DFT results

crystal	case	theory	remark	result
O-deficient orthorhombic Pca2_1 Hf0.25Zr0.75O2 with uncompensated vacancies on 4.69% of the O sites	stress-free, one quasi-random Zr24Hf8O61 cell, uniform polarization reversal with oxygen crossing the cation planes, through Pbcm	r²SCAN	not checked against measurements	transition-state energy for polarization switching, relative to the initial polar state 126.6 meV per formula unit; energy of the switched state relative to the initial state, with the dopant sites unchanged 3.3 meV per formula unit; half the switched polarization along c 65.5 μC cm⁻²
GaN (wurtzite), Zn content 12.5% and Zr content 12.5% of cation sites	stress-free, one quasi-random Ga36Zn6Zr6N48 cell, lowest unconstrained path found for polarization reversal in 48 formula units	LDA	not checked against measurements	transition-state energy for polarization switching, relative to the initial polar state 92.4 meV per formula unit